DFT results

We ran r2SCAN on a pair made of P replacing Si and an O monovacancy (P_{Si}–V_{O}) in α-quartz silicon dioxide in P3221, #154 (most favourable atomic arrangement for each defect charge) (remark: not checked against measurements) and found that its relaxation volume ΔV_rel of the +1 charge state, Fermi energy at the valence band edge is -19.9 Å3, its relaxation volume (charge state +1, electron reservoir at the CBM) is -5.0 Å3, its biaxial strain coefficient of the formation energy ((001) plane, tensile strain positive) in charge state +1, Fermi energy at the valence-band maximum is 82 meV/%, its dE_f/dε for uniaxial stress ∥ [100] (ε > 0 in tension, q = +1, EF = E_VBM, min. over orientations) is 14 meV/% and its strain coefficient of the formation energy (tension positive) for uniaxial loading along [100] with free lateral relaxation, most positive over orientations, charge +1, Fermi level at EV is 69 meV/%. We ran HSE06-D3(BJ)//r2SCAN+rVV10 on the reaction aniline → NHPh* + H* (by N-H scission) on bare a-HfO2 (supercell area of 1.19 nm²) (remark: not checked against measurements; one patch of a glass that a learned potential made) and found that its reaction energy before product desorption, relative to the separated reactants, with the surface annealed is -2.17 eV. When a shorted capacitor of wurtzite GaN (0001) between Pt(111) electrodes (8 cation planes thick, fcc Pt strained to fit the film, abrupt single-domain model) is calculated with LDA on r2SCAN+rVV10 geometries (remark: the same calculation in HSE06 missed its lab check; in GaN, electron barriers came out too high and hole barriers too low), the electron injection barrier at the electrode from which the polarization points away is 1.21 eV, the n-type Schottky barrier with polarisation pointing towards the interface is 1.27 eV, the hole Schottky barrier height with polarization pointing away from the interface is 0.76 eV and the Schottky barrier for holes ΦBp (P toward the contact) is 0.70 eV. When the intermediate in the aqueous cleavage of the Si-C bond of Si(OH)3-CH2SiH3 (a cluster model of SiC or SiCO) by F⁻ (6 further explicit waters, etchant at 1 mol/L, associative path; at this point: adduct) is calculated with B3LYP-D4/C-PCM, the r(Si–C_leaving) is 1.882 angstrom, the length of the new Si-F bond is 1.822 angstrom and the angle of the new bond relative to the bond to the leaving group is 90 degrees. We ran HSE06 on Sr-Hf co-doped wurtzite GaN with 4.17% Sr and 4.17% Hf on the cation sites (0 GPa, Ga44Sr2Hf2N48 quasirandom supercell, single configuration) (remark: not checked against measurements) and found that its longitudinal sound velocity v33^D is 7.45 km s⁻¹. We ran B2GP-PLYP-D3(BJ)//ωB97X-D3(BJ) on the gas-phase ion-pair formation e⁻ + SiEt(NMe2)2 → SiEt(NMe2)⁺ + NMe2⁻ + e⁻ (remark: not checked against measurements) and found that its thermodynamic energy threshold E_thr at 0 K is 9.16 eV. We ran scalar-relativistic r2SCAN on an isolated neutral Ba–Ba atom pair (Φ = V/VC, with VC the bare-nucleus Coulomb repulsion, lowest electronic state found) (remark: not checked against measurements) and found that its interatomic screening function at 0.8 Å separation is 0.0143, its interatomic screening function at 0.9 Å separation is 0.0104, its interatomic screening function at 1 Å separation is 0.00776, its interatomic screening function at 1.1 Å separation is 0.00595, its interatomic screening function at 1.2 Å separation is 0.00465 and its interatomic screening function at 1.3 Å separation is 0.00366. We ran r2SCAN+rVV10 on rearranged bare β-Ga2O3(010) after HF adsorption to a coverage of 5.1 nm⁻² (cell area 1.37 nm²) (remark: a rebuilt layer, which a real surface needn't reach) and found that its mean net atomic charge (Bader) of added F with 1 Ga neighbours is -0.75 e and its mean F-Ga bond length for added F bonded to 1 Ga is 1.779 angstrom. When Hacac adsorbed on Mo(110) (Hacac: acetylacetone (enol)) is calculated with RPBE//rev-vdW-DF2 (remark: the same calculation in rev-vdW-DF2 missed its lab check), the Ead (negative = bound) is -0.62 eV and the ΔE_form with CH4, H2O and H2 gases as the energy reference is 5.49 eV. We ran B3LYP-D4/C-PCM on Si-N bond breaking in silicon nitride (modeled by the cluster Si(NH2)3-NH2) by an aqueous F⁻/NH4⁺ etchant (associative reaction path, 1 M etchant as a preformed complex, 3 added explicit waters) (remark: this method missed its lab check; ωB97M-V's Si-N barriers are far below those from measured etch rates) and found that its increase in Gibbs energy at 25 °C across the pair of points setting the barrier in ωB97M-V is 50.7 kJ/mol. When an O atom (bonded to 2 Ga and 1 Zn; 2.99 Å from the defect) at interstitial H (charge +1; as a hydroxyl; nearest metals In at 2.4 Å, In at 2.6 Å, Ga at 2.9 Å, Ga at 3.0 Å and Zn at 3.2 Å) in amorphous InGaZnO4 of low density (5.24 g/cm³) is calculated with r2SCAN (remark: not checked against measurements; a learned potential made the glass; without the cell's charged background, about 0.2 eV higher per unit of positive charge; with the core hole its sign may differ), the initial-state chemical shift of the O 1s binding energy from its mean in the defect-free film is -0.20 eV and the initial-state O 1s core-level binding energy shift relative to the same atom in the defect-free structure is 0.34 eV. We ran r2SCAN+rVV10 on the reaction C3H9Si* + H2O → C3H10OSi + H* at a full inhibitor layer of (dimethylamino)trimethylsilane (bound by SiMe3(NMe2) → SiC3H9* + C2H6N*; 1.3 per nm²) on bare C54-TiSi2(001) (1.57 nm² cell) (remark: this method missed its lab check on layers' densities and losses; the slab has a lower form) and found that its reaction energy including product desorption, relative to the separated reactants is -0.41 eV. We ran LC-ωPBE-D3(BJ)/SMD//B3LYP-D4 on water-induced Si–O bond scission in aqueous Si(OSiH3)2Cl-OSiH3 (a molecular model of SiO2) (extra explicit H2O: 3, medium: pure water, mechanism: associative) (remark: this method missed its lab check) and found that its Gibbs free energy of association of the separated reactants into the reactant complex at 25 °C is 26.6 kJ/mol, its Gibbs free energy change at 25 °C from the separated reactants to transition state 1 (Si-O bond-forming step) is 50.8 kJ/mol, its G_rel of the 1st intermediate (adduct, T = 25 °C, referenced to separated reactants) is 41.6 kJ/mol, its Gibbs free energy of the second transition state (H transfer) relative to the separated reactants at 25 °C is 64.5 kJ/mol, its Gibbs free energy change from the separated reactants to the second intermediate, an adduct, at 25 °C is 59.1 kJ/mol and its Gibbs energy ΔG at 25 °C of the third intermediate (an adduct) referenced to infinitely separated reactants is 51.6 kJ/mol. When the gas-phase dissociative ionization e⁻ + MoO2H → MoO2⁺ + H + 2 e⁻ is calculated with CCSD(T)//ωB97X-D3(BJ) (remark: not checked against measurements; some of this molecule's thresholds have a large triples correction), the thermodynamic energy threshold E_thr at 0 K is 11.53 eV. When a Ga atom (bonded to 5 O at 1.87 to 2.11 Å) in amorphous indium-gallium oxide (1:2 In:Ga) (quenched sample no. 1, free of defects) is calculated with r2SCAN (remark: such values missed their lab check; a learned potential made the glass), the ⁷¹Ga quadrupolar coupling constant C_Q is 14.0 MHz and the asymmetry parameter η of the electric field gradient tensor is 0.38. When a rutile TiO2 supercell (8 formula units) containing 1 interstitial H plus 1 Ga substituting for Ti (space group P1, lowest-energy configuration sampled, fully relaxed at zero pressure, a ≤ b in the parent rutile frame) is calculated with LDA (remark: the same calculation in PBEsol on the r2SCAN+rVV10 structure missed its lab check), the ε∞,aa is 6.63, the electronic dielectric constant ε∞ along b is 6.71 and the ε∞ (E ∥ c) is 7.70. We ran HSE06+D3(BJ)//r2SCAN+rVV10 on a 6-atom aluminum cluster supported on bare β-Si3N4(0001) (lowest-energy structure found, unreacted with the surface) (remark: the same calculation in r2SCAN+rVV10 missed its lab check; the program warned about an electronic state; the surface is metastable, as it has a lower form; the flat form isn't level) and found that its average adatom–adatom binding energy per atom of the cluster, isolated-adatom reference (positive = attractive) is -0.50 eV. When the gas-phase dissociative electron attachment e⁻ + VEtCl3 → VCl3 + C2H5⁻ is calculated with ωB97M-V//ωB97X-D3(BJ) (remark: not checked against measurements), the thermodynamic energy threshold E_thr at 0 K is 1.83 eV. When Si replacing B (Si_{B}) in Al7BN8 in Cm, #8 (chemically ordered alloy) is calculated with DD-RSH-CAM (remark: this charge state isn't settled), the nearest-neighbour Si–N distance, charge state +1 is 1.77 angstrom, the silicon displacement from the lattice site in the +1 charge state is 0.04 angstrom, the nearest-neighbour Si–N distance, charge state -1 is 1.75 angstrom and the silicon displacement from the lattice site in the -1 charge state is 0.07 angstrom. We ran ωB97X-D3(BJ) on the reactant complex of the gas-phase reaction HfI4 + Si(OH)(CH3)(OSiH3)2 → Hf(OSi(CH3)(OSiH3)2)I3 + HI (singlet; second reactant: a molecular model of a silanol beside a methyl; surface modeled: a low-k organosilicate) and found that its Hf-I bond length (bond that breaks during the reaction) is 2.71 angstrom, its Mayer bond order of the Hf–I bond broken in the reaction is 1.02, its H-O bond length (bond that breaks during the reaction) is 0.97 angstrom, its Mayer bond order of the H–O bond broken in the reaction is 0.87, its Hf–O separation for the bond created by the reaction is 2.28 angstrom and its Mayer bond order of the Hf–O bond formed in the reaction is 0.37. When the Al-decorated O vacancy (2 adjacent Hf replaced with 2 Al) in the vicinity of the a-HfO2-on-a-In2O3 interface (0.0 Å into the a-HfO2 from interface 1) is calculated with r2SCAN (remark: one site in one model; a metastable level in HSE06; the same calculation in HSE06 missed its lab check), the trap energy ET − EV for the +2/+1 transition, with respect to the a-In2O3 valence band is 1.01 eV. When O⁻ production by DEA to gas-phase MoO2(NH2) with MoO(NH2) as the neutral fragment is calculated with ωB97M-V//ωB97X-D3(BJ) (remark: not checked against measurements), the thermodynamic energy threshold E_thr at 0 K is 4.96 eV. When a Cl atom (bonded to Si of the surface) of reacted MoCl5 (split into Cl4Mo (on Ni and Si) and Cl (on Si)) on bare NiSi (010) substrate (Pnma axes, b < a, c) (at a coverage of 0.89/nm²) is calculated with r2SCAN ΔSCF on r2SCAN+rVV10 geometries (remark: its lab check passed, but had no case like this; the thin slab distorts; the surface is metastable, as it has a lower form; other products may be lower), the Cl 2p3/2 binding energy (referenced to the Fermi level, calibrated to one measured line) is 198.46 eV. When the removal of one surface atom as RuF4(g) on F/O/Ru(0001) coadsorption system (15.9 F/nm² added to 1/4 ML of hcp-site O in a 2×2 pattern) (cell area 1.01 nm²) is calculated with RPBE//r2SCAN+rVV10 (remark: not checked against measurements; a rebuilt layer, which a real surface needn't reach; an upper bound), the energy of removal at the most favourable site found, using surface ligands where any are needed is 0.47 eV. When wurtzite GaN containing 4.17 at.% boron relative to total cations ((0001) film, equibiaxial strain +3%, one SQS realization (Ga46B2N48), single polarization domain) is calculated with r2SCAN+rVV10 (remark: not checked against measurements), the elastic constant C11 is 316 GPa, the elastic constant C12 is 92 GPa, the elastic constant C13 is 88 GPa, the elastic constant C33 is 354 GPa and the elastic constant C44 is 103 GPa. When the gas-phase reaction Cu(acac)(thf) → Cu(acac) + THF (acac: acetylacetonato, thf: tetrahydrofuran) is calculated with ωB97M(2)//PBE0-D3(BJ) (remark: this method missed its lab check), the enthalpy of bond dissociation at 298 K is 90.6 kJ/mol. When the gas-phase reaction Al(CH3CH(CH3)O)(CH3)2 + Si(OCH3)(OSiH3)3 → Al(OSi(OSiH3)3)(CH3CH(CH3)O)(CH3) + C2H6 (second reactant: a molecular model of a methoxy group; surface modeled: silica) is calculated with PW6B95-D3(BJ)//ωB97X-D3(BJ) (remark: not checked against measurements; the new group bends back onto the metal, which a surface may not allow), the ΔrH(298 K) is -230.1 kJ/mol. When an isolated O⁰–Zn⁰ atom pair (spin-polarized (unrestricted), lowest state found) is calculated with scalar-relativistic r2SCAN, the excess of α over β electrons at an interatomic distance of 0.9 Å is 0.00, the excess of α over β electrons at an interatomic distance of 1 Å is 0.00, the excess of α over β electrons at an interatomic distance of 1.1 Å is 0.00, the excess of α over β electrons at an interatomic distance of 1.2 Å is 0.00, the excess of α over β electrons at an interatomic distance of 1.3 Å is 0.00 and the excess of α over β electrons at an interatomic distance of 1.4 Å is 0.00. When an O atom (neighbours Zn at 2.18 Å (which has 5 O), In at 2.18 Å (5 O), In at 2.19 Å (6 O), In at 2.41 Å (5 O); 3.36 Å from the defect) at an O vacancy holding one H (charge -1; as H on metal; the missing O was bonded to 3 In and 1 Ga; nearest metals Ga at 1.4 Å, In at 2.0 Å, In at 2.5 Å, In at 3.6 Å and Ga at 3.9 Å) in amorphous In-Ga-Zn oxide (In:Ga:Zn = 3:1:1) is calculated with r2SCAN (remark: not checked against measurements; a learned potential made the glass; metals trap two of the electrons, and in HSE06 such forms are almost never as stable as charge +1; without the cell's charged background, about 0.2 eV higher per unit of positive charge; with the core hole its sign may differ), the initial-state chemical shift of the O 1s binding energy from its mean in the defect-free film is 0.07 eV and the initial-state O 1s core-level binding energy shift relative to the same atom in the defect-free structure is 0.46 eV. When N in place of one Si atom 0.5 Å below the Si-terminated tetragonal MoSi2(112) surface (N relaxes off the site) is calculated with rev-vdW-DF2 (remark: metastable, as a structure with a displaced host atom lies over 1 eV lower), the height of the nitrogen atom over the uppermost atoms of the pristine surface is -1.09 angstrom, the Δr(N) relative to the lattice site is 1.01 angstrom, the nearest N–Si separation is 1.77 angstrom, the nearest N–Mo separation is 2.12 angstrom, the q_Bader(N) is -1.58 e and the maximum relaxation distance of any host atom is 0.37 angstrom. When N on C's site next to interstitial H in C in Fd-3m (charge 0, atom: C with 1 H at 1.04 Å and 3 C at 1.49 Å, 1.0 Å from the defect) is calculated with r2SCAN ΔSCF (remark: such values missed their lab check), the initial-state contribution to the C 1s core-level shift relative to the perfect crystal is -2.48 eV and the final-state relaxation contribution to the C 1s BE shift from the perfect-lattice value is 0.23 eV. When the gas-phase reaction InH2(CF3) → InH(CF3) + H is calculated with a collision-limit estimate on ωB97M(2)//PBE0-D3(BJ) (remark: not checked against measurements), the log10 of an upper bound on the high-pressure rate constant in s⁻¹ at 200 °C is -16.5, the log10 of an upper bound on the high-pressure rate constant in s⁻¹ at 300 °C is -10.8 and the log10 of an upper bound on the high-pressure rate constant in s⁻¹ at 400 °C is -6.7.